Formula	Space group	System	Method	Remark	Maximum host-atom displacement Δr_max [Å]
Ba₂AgZn₃	Fmmm, No. 69	neutral zinc self-interstitial, 24 atoms per supercell	DFT (PBEsol)	-	0.914
Au6CuInSn8	P-3m1	neutral Au interstitial, 48-atom cell	r2SCAN meta-GGA	-	0.384
Sr₂Bi₃	Pnna, No. 52	neutral oxygen at an interstitial site, 40 atoms per supercell	r2SCAN meta-GGA	-	0.487
SrSc₂TiO₆	Pmn2₁, No. 31	neutral hydrogen at an interstitial site, 40 atoms per supercell	HSE06 hybrid DFT	-	0.223
Mg₅Zn₂In	Fmmm, No. 69	neutral magnesium self-interstitial, 32 atoms per supercell	r2SCAN meta-GGA	doubtful: the cell, or its vacuum, may be too small for this result	1.639
LiSnS₂	R3̄m, No. 166	neutral lithium self-interstitial, 28 atoms per supercell	r2SCAN meta-GGA	-	0.537
CuGaSiO₄	I2₁2₁2₁, No. 24	neutral fluorine at an interstitial site, 28 atoms per supercell	r2SCAN meta-GGA	-	0.334
ZrCr₆P₄	P6̄m2, No. 187	neutral carbon at an interstitial site, 33 atoms per supercell	r2SCAN meta-GGA	-	0.218
lutetium oxyselenide	P6₃/mmc, No. 194	neutral copper at an interstitial site, 30 atoms per supercell	r2SCAN meta-GGA	-	0.125
CsC	P31m, No. 157	neutral carbon self-interstitial, 36 atoms per supercell	DFT (PBEsol)	-	1.481
ScZr₃Sn₂	P4̄m2, No. 115	neutral carbon at an interstitial site, 24 atoms per supercell	r2SCAN meta-GGA	-	0.063
titanium monotelluride	I4₁md, No. 109	neutral tellurium self-interstitial, 36 atoms per supercell	r2SCAN meta-GGA	-	0.461
Ti4Al5	I4/mmm	neutral He interstitial, 27-atom cell	r2SCAN meta-GGA	-	0.138
PtPdF5	C2/c	neutral Cu interstitial, 28-atom cell	r2SCAN meta-GGA	-	1.132
BaTiAs₂O₈	P3̄, No. 147	neutral titanium self-interstitial, 36 atoms per supercell	r2SCAN meta-GGA	-	1.197
Hf₂CSn	R3̄m, No. 166	neutral hafnium self-interstitial, 28 atoms per supercell	r2SCAN meta-GGA	-	1.872